Calculated properties

At the DFT (r2SCAN) level, LaAuZn in #62 shows a number of electrons in occupied 3d states per Zn atom of 9.9 and a DOS-weighted average of E − EF over occupied Zn 3d states of -7.44 eV.
According to DFT (r2SCAN), ScHfFeCo in #216 has a number of electrons in occupied 3d states per Sc atom of 2.0, a DOS-weighted average of E − EF over occupied Sc 3d states of -1.92 eV, a number of electrons in occupied 5d states per Hf atom of 3.2, a DOS-weighted average of E − EF over occupied Hf 5d states of -2.10 eV, a number of electrons in occupied 3d states per Fe atom of 7.0 and a DOS-weighted average of E − EF over occupied Fe 3d states of -1.33 eV.
At the DFT (r2SCAN) level, Y3O in #182 shows a number of electrons in occupied 4d states per Y atom of 1.9, a DOS-weighted average of E − EF over occupied Y 4d states of -1.55 eV, a number of electrons in occupied 2p states per O atom of 4.9 and a DOS-weighted average of E − EF over occupied O 2p states of -5.79 eV.
According to DFT (r2SCAN), Cs2UO2F4 in #12 has a number of electrons in occupied 5p states per Cs atom of 5.9, a Cs 5p-band center vs. VBM (occupied states) of -5.58 eV, a number of electrons in occupied 6d states per U atom of 1.6, a U 6d-band center vs. VBM (occupied states) of -3.02 eV, a number of electrons in occupied 5f states per U atom of 2.6 and a U 5f-band center vs. VBM (occupied states) of -1.52 eV.
According to r2SCAN+U, Li2FeV(PO4)2(OH)2 in #2 has a number of electrons in occupied 3p states per P atom of 1.0, a P 3p-band center vs. VBM (occupied states) of -6.60 eV, a number of electrons in occupied 2p states per O atom of 5.1 and an O 2p-band center vs. VBM (occupied states) of -4.39 eV.
At the r2SCAN+rVV10 level, C5H16N2O11S2U in #2 shows a number of electrons in occupied 2p states per N atom of 3.5, a N 2p-band center vs. VBM (occupied states) of -7.08 eV, a number of electrons in occupied 1s states per H atom of 0.6, a H 1s-band center vs. VBM (occupied states) of -5.61 eV, a number of electrons in occupied 6d states per U atom of 1.7 and a U 6d-band center vs. VBM (occupied states) of -3.77 eV.
At the DFT (r2SCAN) level, Ti2Co2Ir2ZnIn in #115 shows a number of electrons in occupied 3d states per Zn atom of 9.9, a DOS-weighted average of E − EF over occupied Zn 3d states of -7.00 eV, a number of electrons in occupied 5s states per In atom of 1.2, a DOS-weighted average of E − EF over occupied In 5s states of -7.04 eV, a number of electrons in occupied 5p states per In atom of 2.7 and a DOS-weighted average of E − EF over occupied In 5p states of -3.68 eV.
At the r2SCAN+rVV10 level, CsVSeS2 in #2 shows a number of electrons in occupied 5p states per Cs atom of 6.0, a Cs 5p-band center vs. VBM (occupied states) of -8.58 eV, a number of electrons in occupied 3d states per V atom of 3.7, a V 3d-band center vs. VBM (occupied states) of -2.77 eV, a number of electrons in occupied 4p states per Se atom of 4.5 and a Se 4p-band center vs. VBM (occupied states) of -2.75 eV.
At the DFT (r2SCAN) level, Cs2RbMnH6 in #139 shows a number of electrons in occupied 1s states per H atom of 1.5 and a H 1s-band center vs. VBM (occupied states) of -3.81 eV.
At the DFT (r2SCAN) level, Pd12CuAu3 in P4/mmm shows a number of electrons in occupied 4d states per Pd atom of 9.3, a DOS-weighted average of E − EF over occupied Pd 4d states of -2.35 eV, a number of electrons in occupied 3d states per Cu atom of 9.8, a DOS-weighted average of E − EF over occupied Cu 3d states of -1.89 eV, a number of electrons in occupied 5d states per Au atom of 9.7 and a DOS-weighted average of E − EF over occupied Au 5d states of -3.96 eV.
According to r2SCAN+rVV10, SbXeF7 in P21/c has a number of electrons in occupied 5s states per Sb atom of 0.6, a Sb 5s-band center vs. VBM (occupied states) of -7.39 eV, a number of electrons in occupied 5p states per Sb atom of 0.8, a Sb 5p-band center vs. VBM (occupied states) of -4.04 eV, a number of electrons in occupied 5p states per Xe atom of 4.6 and a Xe 5p-band center vs. VBM (occupied states) of -1.65 eV.
According to DFT (r2SCAN), Tl2UTe2O8 in #2 has a number of electrons in occupied 6s states per Tl atom of 1.8, a Tl 6s-band center vs. VBM (occupied states) of -2.83 eV, a number of electrons in occupied 6p states per Tl atom of 0.6, a Tl 6p-band center vs. VBM (occupied states) of -2.55 eV, a number of electrons in occupied 6d states per U atom of 1.7 and a U 6d-band center vs. VBM (occupied states) of -3.78 eV.